First-principles data

- CO$_{2}$ (No. 60): r²SCAN+D3(BJ) calculated smallest direct gap 7.343 eV
- CaPb2Te3 (P-3m1): N12-SX calculated smallest direct gap 1.660 eV
- Rb4Te3Se (Pm), -1.5% biaxial strain in the (001) plane: rMS-RPBEl calculated smallest direct gap 1.281 eV
- BeHgZn2Se4 (R3m), on the lattice of BeHgZn2S4: CAM-B3LYP calculated smallest direct gap 4.931 eV
- CdPb$_{4}$Se$_{5}$ (No. 139): rSCAN calculated smallest direct gap 0.888 eV
- Rb$_{2}$TeCl$_{4}$Br$_{2}$ (No. 139), -0.8% uniaxial strain along [110]: DFT-HSE06 calculated smallest direct gap 3.327 eV, hole mass (harmonic mean over directions) 1.410 m_e
- PbH3Br (Cmc21), at 7.5 GPa: DFT (LDA) calculated smallest direct gap 2.308 eV
- ZrMo$_{2}$O$_{8}$ (No. 164): HSE06+D3(BJ) calculated smallest direct gap 4.816 eV
- PdHgF$_{6}$ (No. 148): DFT-HSE06 calculated smallest direct gap 3.469 eV
- InGaP$_{2}$ (No. 156): AM05 calculated smallest direct gap 0.636 eV; vs experimental value: Ga0.5In0.5P (alloy, F-43m): band gap = 1.9 eV (298 K, direct, random alloy (disordered Ga/In))
- Li2Au2SeS (C2/m), +1% biaxial strain in the (010) plane, other dimensions held: DFT-PBEsol calculated smallest direct gap 1.476 eV
- Pb$_{2}$Y$_{2}$ZnW$_{2}$O$_{12}$ (No. 148), +0.5% biaxial strain in the (0001) plane: PBE0 calculated smallest direct gap 4.486 eV
- In$_{2}$HfBr$_{2}$I$_{4}$ (No. 12), -3% biaxial strain in the (100) plane: DFT-HSE06 calculated smallest direct gap 2.855 eV, hole mass (harmonic mean over directions) 0.703 m_e, energy relative to the unstrained cell 4.683 meV/atom, mean in-plane stress, positive in tension -0.661 GPa
- LiAg$_{3}$C$_{4}$N$_{4}$S$_{4}$ (No. 1): DFT-HSE06 calculated smallest direct gap 4.169 eV
- Na$_{2}$BaBe$_{2}$F$_{8}$ (No. 166), on the lattice of Na2SrBe2F8: DFT-HSE06 calculated smallest direct gap 9.419 eV
- Cd$_{6}$S$_{2}$SeTe$_{3}$ (No. 156), -1.6% biaxial strain in the (10-10) plane: DFT-HSE06 calculated smallest direct gap 0.864 eV, energy relative to the unstrained cell 3.948 meV/atom, mean in-plane stress, positive in tension -1.149 GPa